Computed values

a single Zn adatom at a B step (with a triangular microfacet) of Zn(0001) / transition-state theory on r2SCAN+rVV10 (remark: this method missed its lab check on barriers; only a scale, as the barrier is under 3 kT) / rate constant k(25 °C) per path for terrace hops: 2.8e+11 s⁻¹ / rate constant k(100 °C) per path for terrace hops: 3.4e+11 s⁻¹ / rate constant k(250 °C) per path for terrace hops: 4.2e+11 s⁻¹ / rate constant k(400 °C) per path for terrace hops: 4.8e+11 s⁻¹
a single Cu adatom at a B step (with a triangular microfacet) of Ag(111) / transition-state theory on PBEsol with r2SCAN+rVV10's prefactor (remark: the same calculation in r2SCAN+rVV10 missed its lab check on barriers; only a scale, as the barrier is under 3 kT) / rate constant k(100 °C) per path for terrace hops: 1.3e+11 s⁻¹ / rate constant k(250 °C) per path for terrace hops: 2.9e+11 s⁻¹ / rate constant k(400 °C) per path for terrace hops: 4.5e+11 s⁻¹
isolated Pd adatom at the B-type step (triangular microfacet) on Ru(0001) / transition-state theory on PBEsol (remark: the same calculation in r2SCAN+rVV10 missed its lab check on barriers) / rate constant k(25 °C) per path for terrace hops: 6e+08 s⁻¹ / rate constant k(100 °C) per path for terrace hops: 3.1e+09 s⁻¹ / rate constant k(250 °C) per path for terrace hops: 2e+10 s⁻¹ / rate constant k(400 °C) per path for terrace hops: 5.6e+10 s⁻¹
a single Au adatom at an A step (with a square microfacet) of Ti(0001) / transition-state theory on r2SCAN+rVV10 with PBEsol's prefactor (remark: this method missed its lab check on barriers; only a scale, as the barrier is under 3 kT) / rate constant k(100 °C) per path for terrace hops: 1e+11 s⁻¹ / rate constant k(250 °C) per path for terrace hops: 2.2e+11 s⁻¹ / rate constant k(400 °C) per path for terrace hops: 3.4e+11 s⁻¹